First-principles data

Q: What does HSE06 ΔSCF on HSE06+D3(BJ) geometries give for a W atom (bonded to 1 H at 2.03 Å and 5 Se at 2.49 to 2.53 Å; bonded to the added H; 3.1 Å into the monolayer WSe2 from the other interface) at a Se vacancy with added 2 H (charge +2; 1.3 Å into the monolayer WSe2 from the interface) in a stack of amorphous HfO2 film on a monolayer of WSe2 (remark: atoms' shifts narrowly missed their lab check; one small model of the interface)?
A: The W 4f core-level shift from the average line within undefected single-layer WSe2 is 0.74 eV.